{"formula": "Si2ON2", "sg": "Cmc21", "case": "H on O's site", "xc": "r²SCAN", "minimum H–Si interatomic distance in charge state -1 [angstrom]": 1.56, "magnitude of the H displacement from its lattice site for defect charge -1 [angstrom]": 1.55}
{"formula": "Si-I", "case": "H at a substitutional site", "xc": "HSE06", "minimum H–Si interatomic distance in charge state -2 [angstrom]": 1.50, "magnitude of the H displacement from its lattice site for defect charge -2 [angstrom]": 1.09}
{"formula": "zircon-type ZrSiO4", "case": "O-site H", "xc": "HSE06", "minimum H–Si interatomic distance in charge state +1 [angstrom]": 1.53, "magnitude of the H displacement from its lattice site for defect charge +1 [angstrom]": 0.22, "minimum H–Zr interatomic distance in charge state -1 [angstrom]": 1.92, "magnitude of the H displacement from its lattice site for defect charge -1 [angstrom]": 1.09}
{"formula": "tetragonal ordered Ge0.25Si0.75", "sg": "No. 115", "case": "H interstitial defect, atomically ordered alloy", "xc": "r²SCAN", "minimum H–Si interatomic distance in charge state +1 [angstrom]": 1.58, "minimum H–Si interatomic distance in charge state -1 [angstrom]": 1.67}